- the reaction SiH3CH3* → SiH2CH3* + H* on Si-terminated Mo3Si(110) precovered with 3.7 PF3 per nm², 1.35 nm² cell: r2SCAN+rVV10//rev-vdW-DF2 (remark: the same calculation in rev-vdW-DF2 missed its lab check on clean surfaces' barriers; the layer rearranges into a higher form than its reference, and a lower one may exist; the saddle has no imaginary mode on a rigid slab) intrinsic activation energy of the surface step, from the adsorbed reactant 0.07 eV, reverse activation barrier from the separately adsorbed products 0.16 eV
- CH$_4$(ads) → CH$_3$(ads) + H(ads) on Al-terminated Al$_3$Ta(110) at a CH$_3$ precoverage of 8.6 nm⁻², lateral cell area: 1.4 nm²: RPBE//rev-vdW-DF2 (remark: the layer has a lower arrangement that the search missed; the layer rearranges into a higher form than its reference, and a lower one may exist) intrinsic activation energy of the surface step, from the adsorbed reactant 3.21 eV, apparent activation energy relative to the gas-phase reactant 3.27 eV, transition-state energy relative to that on the clean surface, both referenced to the gas phase 1.39 eV
- the reaction SiH2I2* → SiHI2* + H* on Ni/Si-terminated NiSi(111) precovered with 1.9 dmap per nm², 1.54 nm² cell, dmap: 1-dimethylamino-2-propoxide: rev-vdW-DF2 (remark: this method missed its lab check on clean surfaces' barriers; the layer has a lower arrangement that the search missed) intrinsic activation energy of the surface step, from the adsorbed reactant 0.06 eV, apparent activation energy relative to the gas-phase reactant -0.81 eV
- reaction AlCpI* → Al(Cp)* + I* on Al-terminated Ni2Al3(10-11): rev-vdW-DF2 (remark: this method missed its lab check) intrinsic activation energy of the surface step, from the adsorbed reactant 0.11 eV
- elementary step CF$_3$C(O)O* + * → CF$_2$C(O)O* + F* on Ir(100): optB88-vdW//rev-vdW-DF2 (remark: the same calculation in rev-vdW-DF2 missed its lab check) intrinsic activation energy of the surface step, from the adsorbed reactant 1.24 eV
- reaction AlH(CH$_3$)$_2$* → AlH(CH$_3$)* + CH$_3$* on Al/Rh-terminated RhAl(110) precovered with 7.9 CH$_3$ per nm², lateral cell area: 1.01 nm²: rev-vdW-DF2 (remark: this method missed its lab check on clean surfaces' barriers; the surface itself rearranges; the layer rearranges into a higher form than its reference, and a lower one may exist) intrinsic activation energy of the surface step, from the adsorbed reactant 1.29 eV, reverse activation barrier from the separately adsorbed products 1.05 eV, apparent activation energy relative to the gas-phase reactant 0.79 eV
- the reaction OH* → H* + O* on Al/Cu-terminated θ-CuAl2(101): optB88-vdW//rev-vdW-DF2 (remark: the same calculation in rev-vdW-DF2 missed its lab check) intrinsic activation energy of the surface step, from the adsorbed reactant 0.78 eV
- CH$_3$OH* → CH$_3$O* + H* on Mo(321) precovered with 6.3 Br/nm², lateral cell area: 1.11 nm²: rev-vdW-DF2 (remark: this method missed its lab check on clean surfaces' barriers) intrinsic activation energy of the surface step, from the adsorbed reactant 0.31 eV, reverse activation barrier from the separately adsorbed products 1.68 eV, transition-state energy relative to that on the clean surface, both referenced to the gas phase 0.28 eV
- the reaction SiH2I2* → SiH2I* + I* on Si-terminated MnP-type RhSi(011) (axes b < a < c) precovered with 10.1 F per nm², 1.58 nm² cell: optB88-vdW//rev-vdW-DF2 (remark: the same calculation in rev-vdW-DF2 missed its lab check on clean surfaces' barriers; the surface itself rearranges; the layer rearranges into a lower form than its reference; the layer has a lower arrangement that the search missed; the barrier may be too high, as the path starts above the reactants' lowest state; counts from the reactant's rearranged layer; the top may be too high, as its layer is in a higher form than the reactant's; may include a further rebuilding of the surface) intrinsic activation energy of the surface step, from the adsorbed reactant 3.22 eV
- the reaction SiClI2* → SiClI* + I* on Co/Si-terminated CoSi2(110): optB88-vdW//rev-vdW-DF2 (remark: the same calculation in rev-vdW-DF2 missed its lab check; the saddle has no imaginary mode on a rigid slab) intrinsic activation energy of the surface step, from the adsorbed reactant 0.11 eV
- the reaction Si(CH3)2* → SiCH3* + CH3* on Pt(111): RPBE//rev-vdW-DF2 intrinsic activation energy of the surface step, from the adsorbed reactant 0.50 eV
- reaction Hf(MeCp)2(NH)* → Hf(MeCp)2* + NH* on Hf/N-terminated HfN(100): RPBE//rev-vdW-DF2 (remark: an adsorbate's ring lies on the surface, and has nearly left its metal; the barrier may be far too high, as the path may not begin at the reactant's lowest pose) intrinsic activation energy of the surface step, from the adsorbed reactant 1.95 eV
- reaction AlH2(N(CH3)2)* → AlH(N(CH3)2)* + H* on Al-terminated D023-ZrAl3(110): rev-vdW-DF2 (remark: this method missed its lab check) intrinsic activation energy of the surface step, from the adsorbed reactant 0.27 eV, apparent activation energy relative to the gas-phase reactant -2.25 eV
- N$_2$O* → N$_2$* + O* on Rh(111) precovered with 6.0 Cl/nm², lateral cell area: 1.01 nm²: rev-vdW-DF2 (remark: this method missed its lab check on clean surfaces' barriers) intrinsic activation energy of the surface step, from the adsorbed reactant 0.50 eV, reverse activation barrier from the separately adsorbed products 2.51 eV, apparent activation energy relative to the gas-phase reactant -0.03 eV, transition-state energy relative to that on the clean surface, both referenced to the gas phase 0.37 eV
- the reaction CH3I* → CH3* + I* on Al/Cu-terminated η2-CuAl(001) (axes b < c < a): optB88-vdW//rev-vdW-DF2 (remark: the same calculation in rev-vdW-DF2 missed its lab check) intrinsic activation energy of the surface step, from the adsorbed reactant 0.42 eV, apparent activation energy relative to the gas-phase reactant -0.23 eV
- elementary step Pt(CH$_3$)$_2$(CO)$_2$* → Pt(CH$_2$)(CH$_3$)(CO)$_2$* + H* on the Cl-precovered (5.7 per nm²) Si-terminated PtSi(011) surface, axes b < a < c, lateral cell area: 1.58 nm²: r2SCAN+rVV10//rev-vdW-DF2 (remark: the same calculation in rev-vdW-DF2 missed its lab check on clean surfaces' barriers; the surface itself rearranges) intrinsic activation energy of the surface step, from the adsorbed reactant 1.69 eV, apparent activation energy relative to the gas-phase reactant 1.24 eV
- the reaction TiCpCl3* → TiCl3* + (Cp)* on Al-terminated γ-TiAl(110) precovered with 5.8 C2H5 per nm², 1.37 nm² cell: RPBE//rev-vdW-DF2 (remark: the surface itself rearranges; the layer rearranges into a higher form than its reference, and a lower one may exist; may include a further rebuilding of the surface; only an estimate, as no saddle converged; the reactant is unbound in this method, so this means little) intrinsic activation energy of the surface step, from the adsorbed reactant 5.52 eV
- surface decomposition of AlH$_2$F* to AlH$_2$* + F* on the Al termination of NiAl(100): RPBE//rev-vdW-DF2 intrinsic activation energy of the surface step, from the adsorbed reactant 0.55 eV, apparent activation energy relative to the gas-phase reactant -1.63 eV
- reaction Ru(cymene)(tmm)* → Ru(cyclo[C(C(CH3)2)CHCHC(CH3)CHCH])(tmm)* + H* on Ru(0001) precovered with 3.8 NH per nm², 1.59 nm² cell, cymene: p-cymene, tmm: trimethylenemethane: rev-vdW-DF2 (remark: this method missed its lab check on clean surfaces' barriers) intrinsic activation energy of the surface step, from the adsorbed reactant 0.37 eV, transition-state energy relative to that on the clean surface, both referenced to the gas phase 1.00 eV
- the reaction CoH(PF3)4* → Co(PF3)4* + H* on Co/Si-terminated CoSi(100) precovered with 5.1 P per nm², 1.56 nm² cell: RPBE//rev-vdW-DF2 (remark: the reactant is unbound in this method, so this means little) intrinsic activation energy of the surface step, from the adsorbed reactant 1.63 eV
- SiH$_2$Cl$_2$* dissociation to SiHCl$_2$* + H* on the (111) face of Si-terminated NiSi$_2$ carrying 1.7 PF$_3$ per nm², lateral cell area: 1.15 nm²: RPBE//rev-vdW-DF2 (remark: an adsorbed state may be short-lived; the reactant is unbound in this method, so this means little) intrinsic activation energy of the surface step, from the adsorbed reactant 0.60 eV
- dissociation of adsorbed SiBr$_2$Cl$_2$ into adsorbed SiBrCl$_2$ and adsorbed Br on the Si-terminated (021) surface of ZrSi$_2$ (c < a < b setting): r2SCAN+rVV10//rev-vdW-DF2 (remark: the same calculation in rev-vdW-DF2 missed its lab check; DFT didn't follow the whole path) intrinsic activation energy of the surface step, from the adsorbed reactant 0.25 eV, apparent activation energy relative to the gas-phase reactant -0.21 eV
- the reaction Ru(C6H6)(chd)* → Ru(chd)* + C6H6* on Al/Ru-terminated RuAl(110), chd: 1,3-cyclohexadiene: RPBE//rev-vdW-DF2 (remark: the path may rise further; only an estimate, as no saddle converged; the reactant is unbound in this method, so this means little) intrinsic activation energy of the surface step, from the adsorbed reactant 1.82 eV
- the reaction Al(C2H5)* → Al* + C2H5* on Al-terminated Al3Ti(110) precovered with 10.7 C per nm², 1.4 nm² cell: r2SCAN+rVV10//rev-vdW-DF2 (remark: the same calculation in rev-vdW-DF2 missed its lab check on clean surfaces' barriers; the surface itself rearranges; the layer has a lower arrangement that the search missed; may include a further rebuilding of the surface) intrinsic activation energy of the surface step, from the adsorbed reactant 0.67 eV